Calculated properties

Calculations on GB diffusion of Cl in fcc Ir, Σ9 (221)[1-10] symmetric tilt boundary with DFT-PBEsol (remark: the same calculation in r2SCAN missed its lab check) yield a migration barrier of the pair of substitutional Cl and a vacancy on Ir sites (along [1-10]) of 2.19 eV, a migration barrier of the pair of substitutional Cl and a vacancy on Ir sites (along [11-4]) of 2.55 eV, a migration barrier of the Cl interstitial or interstitialcy (along [1-10]) of 0.57 eV and a migration barrier of the Cl interstitial or interstitialcy (along [11-4]) of 3.01 eV.